a-InGaZnO4 obtained at a quenching rate of 3 K ps⁻¹, O atom (bonded to 3 In and 1 Zn; 2.64 Å from the defect) at an O vacancy (charge +2; the missing O was bonded to 2 In and 1 Ga; nearest metals In at 2.5 Å, In at 2.6 Å, Ga at 2.6 Å, Ga at 3.2 Å and Zn at 3.2 Å) | r²SCAN (remark: not checked against measurements; a learned potential made the glass; without the cell's charged background, about 0.2 eV higher per unit of positive charge; with the core hole its sign may differ) | O 1s BE shift (initial state only) vs. mean O BE of the defect-free film: -0.01 eV | O 1s binding energy shift in the initial-state approximation, relative to the same atom without the defect: 0.28 eV